crystal	case	theory	remark	defect-induced band shift in cation layer 7 with respect to the Fermi level [eV]	defect-induced band shift in cation layer 8 with respect to the Fermi level [eV]
a shorted capacitor of polar (Pca21) Hf0.5Zr0.5O2 (001) between V-ended VN(111) electrodes	8 cation planes thick, ordered alloy, rock-salt VN strained to fit the film, abrupt single-domain model, polarization counted from cubic fluorite, polarized from bottom to top, with one O moved from the film's outermost layer into the electrode at the top interface, one per 79 Å², neutral cell, planes counted from the interface that the polarization points away from	r²SCAN+rVV10	not checked against measurements; an electrode reconstructed; the vacancy moved or changed its form; the defect may be spread over several sites	0.02	-0.03